Computed values

Q: What does VASP (PBEsol, Makov-Payne) give for AlGaN with 85% Al content doped with 10^18 cm⁻³ of silicon and grown at 1050 °C under Δμ(N) = −1 eV?
A: The log10 of the free electrons per cm³ is 17.78 and the supersaturation of the donor is -0.174 eV.

Q: What does VASP (PBEsol, Makov-Payne) give for AlGaN with 90% Al content doped with 10^19.1 cm⁻³ of silicon and grown at 1300 °C under Δμ(N) = −1.1 eV?
A: The log10 of the free electrons per cm³ is 19.06, the log10 of the cation vacancies per cm³, bound ones included is 17.58 and the supersaturation of the donor is 0.0478 eV.

Task: estimate the HSE (32% exact exchange) defect energies with charge neutrality result for AlGaN with 88.5% Al content doped with 10^17.5 cm⁻³ of silicon and grown at 1300 °C under Δμ(N) = −1 eV.
Answer: log10 of the free electrons per cm³ 17.11, log10 of the fixed negative charges per cm³ 16.96 and supersaturation of the donor -0.107 eV